Calculated properties

amorphous InGaZnO4 with a low mass density of 5.24 g cm⁻³, Zn atom (bonded to 4 O; 3.89 Å from the defect) at interstitial H (charge -1; as a hydroxyl; nearest metals Ga at 2.4 Å, Zn at 2.5 Å, Zn at 2.5 Å, In at 2.6 Å and In at 3.1 Å) by LAK on r2SCAN geometries (remark: such values missed their lab check; a learned potential made the glass; metals trap two of the electrons, and in HSE06 such forms are almost never as stable as charge +1; includes a lasting rearrangement of the glass) → ⁶⁷Zn quadrupolar coupling constant C_Q 30.0 MHz